DFT results

α-quartz SiO2(10-10) with 7.6 vicinal silanols per nm², ordered monolayer of the silanetriol C10H7F17O3Si (O-H* + R-Si(OH)3 → O-Si(OH)2R* + H2O, R = 1H,1H,2H,2H-perfluorodecyl), 2.55 molecules per nm², 2 per cell; BEEF-vdW on rev-vdW-DF2 geometries (remark: this kind of calculation missed its lab check; such changes were mostly too negative; the silanes aren't cross-linked); change in work function on coating (the step in the vacuum level, with no band bending) 0.23 eV
adsorbate-free wurtzite-structure ZnO(10-10), ordered monolayer of the phosphonic acid C6H7O3P (R-PO(OH)2 → RPO3H* + H*, R = phenyl, H* on a surface anion), 3.98 molecules per nm², 2 per cell; rev-vdW-DF2 (remark: this kind of calculation missed its lab check; such changes were mostly too negative; protons moved, so the layer isn't quite the equation's product); change in work function on coating (the step in the vacuum level, with no band bending) -0.58 eV
bare hexagonal La2O3(0001), ordered monolayer of the carboxylic acid C5H10O2 (R-COOH → RCOO* + H*, R = butyl, H* on a surface anion), 2.99 molecules per nm², 2 per cell; optB88-vdW on rev-vdW-DF2 geometries (remark: this kind of calculation missed its lab check; such changes were mostly too negative; includes a rearrangement of the surface); change in work function on coating (the step in the vacuum level, with no band bending) -0.91 eV
clean AlN(10-10) surface, ordered monolayer of the thiol C10H5F17S (R-SH → RS* + H*, R = 1H,1H,2H,2H-perfluorodecyl, H* on a surface anion), 3.24 molecules per nm², 1 per cell; optB88-vdW on rev-vdW-DF2 geometries (remark: this kind of calculation missed its lab check; such changes were mostly too negative); change in work function on coating (the step in the vacuum level, with no band bending) 0.66 eV
bare β-Ga2O3(010), ordered monolayer of the amine C10H6F17N (R-NH2 → RNH2*, R = 1H,1H,2H,2H-perfluorodecyl), 2.91 molecules per nm², 2 per cell; r2SCAN+rVV10 on rev-vdW-DF2 geometries (remark: this kind of calculation missed its lab check; such changes were mostly too negative); change in work function on coating (the step in the vacuum level, with no band bending) -1.35 eV
clean Ir(111) single-crystal surface, ordered monolayer of C6H6O (R-OH → RO* + ½ H2, R = phenyl), 3.93 molecules per nm², 2 per cell; optB88-vdW on rev-vdW-DF2 geometries (remark: this kind of calculation missed its lab check; such changes were mostly too negative; noisy by about 0.05 eV; a ring has leant over, and binds through its carbons); change in work function on coating -1.23 eV
clean rutile SnO2 (110) surface, ordered monolayer of the sulfonic acid C10H5F17O3S (R-SO3H → RSO3* + H*, R = 1H,1H,2H,2H-perfluorodecyl, H* on a surface anion), 3.11 molecules per nm², 2 per cell; BEEF-vdW on rev-vdW-DF2 geometries (remark: this kind of calculation missed its lab check; sensitive to the slab's thickness; such changes were mostly too negative); change in work function on coating (the step in the vacuum level, with no band bending) 0.18 eV
clean MgO(100) surface, ordered monolayer of the carboxylic acid C9H18O2 (R-COOH → RCOO* + H*, R = octyl, H* on a surface anion), 3.79 molecules per nm², 1 per cell; BEEF-vdW on rev-vdW-DF2 geometries (remark: this kind of calculation missed its lab check; such changes were mostly too negative); change in work function on coating (the step in the vacuum level, with no band bending) 0.98 eV
clean Rh(111) single-crystal surface, ordered monolayer of the carboxylic acid C11H5F17O2 (R-COOH → RCOO* + ½ H2, R = 1H,1H,2H,2H-perfluorodecyl), 2.68 molecules per nm², 1 per cell; rev-vdW-DF2 (remark: this kind of calculation missed its lab check; such changes were mostly too negative); change in work function on coating -0.84 eV
clean Cu(110) single-crystal surface, ordered monolayer of the phosphonic acid C18H39O3P (R-PO(OH)2 → RPO3H* + ½ H2, R = octadecyl), 3.72 molecules per nm², 1 per cell; optB88-vdW on rev-vdW-DF2 geometries (remark: this kind of calculation missed its lab check; such changes were mostly too negative; noisy by about 0.05 eV; a thicker slab binds a little more weakly); change in work function on coating -0.66 eV
bare rutile TiO2(110), ordered monolayer of the phosphonic acid C11H23O3P (R-PO(OH)2 → RPO3H* + H*, R = undec-10-enyl, H* on a surface anion), 3.49 molecules per nm², 2 per cell; optB88-vdW on rev-vdW-DF2 geometries (remark: this kind of calculation missed its lab check; sensitive to the slab's thickness; such changes were mostly too negative; protons moved, so the layer isn't quite the equation's product); change in work function on coating (the step in the vacuum level, with no band bending) -1.28 eV
(110)-oriented silicon passivated with one hydrogen atom on each topmost atom, ordered monolayer of the alkene C12H7F17 (Si-H* + R-CH=CH2 → Si-CH2CH2R*, R = 1H,1H,2H,2H-perfluorodecyl), 2.39 molecules per nm², 1 per cell; optB88-vdW on rev-vdW-DF2 geometries (remark: this kind of calculation missed its lab check; such changes were mostly too negative); change in work function on coating (the step in the vacuum level, with no band bending) -0.24 eV
clean GaN(10-10) surface, ordered monolayer of the thiol C12H23F3S (R-SH → RS* + H*, R = 12,12,12-trifluorododecyl, H* on a surface anion), 4.06 molecules per nm², 2 per cell; optB88-vdW on rev-vdW-DF2 geometries (remark: this kind of calculation missed its lab check; such changes were mostly too negative); change in work function on coating (the step in the vacuum level, with no band bending) 0.75 eV
bare CoSi2(111), ending in a Si-Co-Si trilayer, ordered monolayer of the phosphonic acid C8H19O3P (R-PO(OH)2 → RPO3H* + ½ H2, R = octyl), 4.1 molecules per nm², 2 per cell; optB88-vdW on rev-vdW-DF2 geometries (remark: this kind of calculation missed its lab check; such changes were mostly too negative; noisy by about 0.05 eV; a packing that reacted further is lower, so the layer may not last; a proton has passed between the heads, so the equation gives their average form; includes a rearrangement of the surface); change in work function on coating -2.79 eV
clean Co(0001) single-crystal surface, ordered monolayer of the alkyne C8H6 (R-C≡CH → RCC* + ½ H2, R = phenyl), 3.81 molecules per nm², 2 per cell; r2SCAN+rVV10 on rev-vdW-DF2 geometries (remark: this kind of calculation missed its lab check; such changes were mostly too negative); change in work function on coating -1.21 eV
clean Ni(111) single-crystal surface, ordered monolayer of the thiol C11H24S (R-SH → RS* + ½ H2, R = undecyl), 5.5 molecules per nm², 2 per cell; BEEF-vdW on rev-vdW-DF2 geometries (remark: this kind of calculation missed its lab check; such changes were mostly too negative); change in work function on coating -1.70 eV